Calculated properties

C$_{14}$H$_8$N$_2$O$_4$ [Pc, no. 7] | r2SCAN+rVV10 | nearest-neighbour bond length d(C–H) 1.08 Å | nearest-neighbour bond length d(C–O) 1.21 Å | nearest-neighbour bond length d(O–N) 1.23 Å | minimum C–C interatomic distance 1.38 Å | nearest-neighbour bond length d(C–N) 1.41 Å
OsIn$_3$K$_3$O$_8$ [R$\bar{3}$m, no. 166] | DFT-r2SCAN | nearest-neighbour bond length d(Os–O) 2.04 Å | nearest-neighbour bond length d(In–O) 2.20 Å | nearest-neighbour bond length d(K–O) 2.70 Å
RhPt2Zn4 [I4/mmm] | DFT-r2SCAN | nearest-neighbour bond length d(Pt–Zn) 2.59 Å | nearest-neighbour bond length d(Rh–Zn) 2.59 Å
AlRu$_6$Si$_5$ [Immm, no. 71] | DFT-r2SCAN | nearest-neighbour bond length d(Ru–Si) 2.50 Å | nearest-neighbour bond length d(Ru–Al) 2.55 Å
GaZn$_4$Sr$_2$ [P2$_1$/m, no. 11] | DFT-r2SCAN | nearest-neighbour bond length d(Zn–Ga) 2.55 Å | minimum Zn–Zn interatomic distance 2.56 Å | nearest-neighbour bond length d(Sr–Zn) 3.12 Å
Rh$_{12}$Ca$_2$Si$_7$ [P$\bar{3}$, no. 147] | DFT-r2SCAN | nearest-neighbour bond length d(Rh–Si) 2.35 Å | nearest-neighbour bond length d(Ca–Si) 3.08 Å
AuSb$_2$As [Cm, no. 8] | DFT-r2SCAN | nearest-neighbour bond length d(Au–As) 2.64 Å | nearest-neighbour bond length d(Sb–As) 2.68 Å | nearest-neighbour bond length d(Au–Sb) 2.77 Å
Ir$_2$CsAs$_2$ [I4/mmm, no. 139] | DFT-r2SCAN | nearest-neighbour bond length d(Ir–As) 2.44 Å | nearest-neighbour bond length d(Cs–As) 3.68 Å
SnTlRbCl$_6$ [P$\bar{3}$1c, no. 163] | r2SCAN+rVV10 | nearest-neighbour bond length d(Sn–Cl) 2.45 Å | nearest-neighbour bond length d(Tl–Cl) 3.18 Å | nearest-neighbour bond length d(Rb–Cl) 3.29 Å
Ta4NiSi [I422] | DFT-r2SCAN | nearest-neighbour bond length d(Ni–Si) 2.47 Å | nearest-neighbour bond length d(Ta–Ni) 2.64 Å
IrY$_2$LiO$_6$ [P2$_1$/c, no. 14] | DFT-r2SCAN | nearest-neighbour bond length d(Ir–O) 1.93 Å | nearest-neighbour bond length d(Li–O) 2.04 Å | nearest-neighbour bond length d(Y–O) 2.23 Å
GaIn$_6$Mg [P4/mmm, no. 123] | DFT-r2SCAN | nearest-neighbour bond length d(In–Ga) 3.21 Å | minimum In–In interatomic distance 3.21 Å | nearest-neighbour bond length d(Mg–In) 3.21 Å
PaMn$_2$Tl$_3$Te$_6$ [C2/m, no. 12] | r2SCAN+rVV10 | nearest-neighbour bond length d(Mn–Te) 2.93 Å | nearest-neighbour bond length d(Pa–Te) 3.00 Å | nearest-neighbour bond length d(Tl–Te) 3.39 Å
C$_{20}$H$_{14}$CdN$_{16}$S$_2$ [P$\bar{1}$, no. 2] | r2SCAN+rVV10 | nearest-neighbour bond length d(C–H) 1.07 Å | nearest-neighbour bond length d(C–N) 1.18 Å | nearest-neighbour bond length d(C–S) 1.62 Å | nearest-neighbour bond length d(Cd–N) 2.29 Å
HgCsAsS$_3$ [P2$_1$/c, no. 14] | r2SCAN+rVV10 | nearest-neighbour bond length d(As–S) 2.22 Å | nearest-neighbour bond length d(Hg–S) 2.49 Å | nearest-neighbour bond length d(Cs–S) 3.51 Å
AgICl [C2/m] | r2SCAN+rVV10 | nearest-neighbour bond length d(Ag–Cl) 2.52 Å | nearest-neighbour bond length d(Ag–I) 2.80 Å
PaCs$_2$OI$_5$ [I4mm, no. 107] | r2SCAN+rVV10 | nearest-neighbour bond length d(Pa–O) 1.82 Å | nearest-neighbour bond length d(Pa–I) 2.99 Å | nearest-neighbour bond length d(Cs–I) 4.06 Å
Au$_2$CuMg$_3$Y$_3$ [P$\bar{6}$2m, no. 189] | DFT-r2SCAN | nearest-neighbour bond length d(Mg–Cu) 2.70 Å | nearest-neighbour bond length d(Mg–Au) 2.97 Å | nearest-neighbour bond length d(Y–Au) 3.04 Å
NbZr$_2$Hf$_3$N$_6$ [C2/m, no. 12] | DFT-r2SCAN | nearest-neighbour bond length d(Hf–N) 2.21 Å | nearest-neighbour bond length d(Zr–N) 2.29 Å | nearest-neighbour bond length d(Nb–N) 2.32 Å
Zn$_4$Cu$_5$Ca$_2$ [Fmmm, no. 69] | DFT-r2SCAN | nearest-neighbour bond length d(Cu–Zn) 2.44 Å | nearest-neighbour bond length d(Ca–Zn) 3.01 Å
Ga$_2$Sr$_8$P [C2/m, no. 12] | DFT-r2SCAN | nearest-neighbour bond length d(Sr–P) 2.98 Å | nearest-neighbour bond length d(Sr–Ga) 3.23 Å
SrRu2Sb2 [I4/mmm] | DFT-r2SCAN | nearest-neighbour bond length d(Ru–Sb) 2.58 Å | nearest-neighbour bond length d(Sr–Sb) 3.52 Å
ULaBa$_2$O$_6$ [I4/m, no. 87] | r2SCAN+U | nearest-neighbour bond length d(U–O) 2.16 Å | nearest-neighbour bond length d(La–O) 2.37 Å | nearest-neighbour bond length d(Ba–O) 2.79 Å
Ba3MoN4 [Pbca] | DFT-r2SCAN | nearest-neighbour bond length d(Mo–N) 1.85 Å | nearest-neighbour bond length d(Ba–N) 2.68 Å